Simulation summary

MnScAlS2Se2 (space group P1) by PET-OMat-S (machine-learned potential) (remark: doubtful: the cell and its end members may not have kept one structure) → energy of mixing from MnSc2S2Se2 and MnAl2S2Se2 in the P1 structure 3.232 meV/atom